Simulation summary

Calculations on Sc8TeS3 (space group I4mm) with PBEsol yield a formation enthalpy of -1.08 eV atom⁻¹.
With optB88-vdW, we obtain for Al2Cu2IrMo (space group Fmm2) a formation enthalpy of -0.09 eV atom⁻¹.
With PBEsol, we obtain for HfCu2Rb2Te4 (space group C2/m) a formation enthalpy of -0.69 eV atom⁻¹.
With r2SCAN, we obtain for Co2B3 (space group P63/mmc) a formation enthalpy of -0.05 eV atom⁻¹.
Calculations on Cd5MgSe3Te3 (space group Pm) with HSE06 yield a formation enthalpy of -0.75 eV atom⁻¹.
With mBEEF, we obtain for ZrTiMoPd (space group P4mm) a formation enthalpy of -0.46 eV atom⁻¹.
With PBEsol, we obtain for L21 AlVNi2 a formation enthalpy of -0.39 eV atom⁻¹.
Calculations on Cd8SSe7 (space group P3m1) with SevenNet-0 (machine-learned potential) yield a formation enthalpy of -0.63 eV atom⁻¹.
With SCAN+rVV10, we obtain for Zr2TiSSe5 (space group P3m1) (remark: doubtful: it includes the strain energy of another functional's geometry) a formation enthalpy of -1.48 eV atom⁻¹.
Calculations on Si2GeC3 (space group Cm) (Cm-ordered, unlike-pair fraction 36%) with r2SCAN yield a formation enthalpy of -0.12 eV atom⁻¹.
With PBEsol, we obtain for TcTlCsFCl5 (space group P4_2mc) a formation enthalpy of -1.28 eV atom⁻¹.
Calculations on SnZnRb2Te4 (space group I-42m) with LDA (remark: doubtful: it includes the strain energy of another functional's geometry) yield a formation enthalpy of -0.61 eV atom⁻¹.
Calculations on Al2AgBa2O6 (space group C2/m) with WC (remark: doubtful: it includes the strain energy of another functional's geometry) yield a formation enthalpy of -2.38 eV atom⁻¹.
Calculations on HfSnSe4 (space group P-42c) with PBEsol yield a formation enthalpy of -0.55 eV atom⁻¹.
Calculations on ZnNaCsS2 (space group C2/c) with PBEsol yield a formation enthalpy of -1.05 eV atom⁻¹.
With PBEsol, we obtain for SrTaO2 (space group C2/m) (remark: doubtful: it relaxed to a cell whose proportions differ from the given one's by over 8%) a formation enthalpy of -1.95 eV atom⁻¹.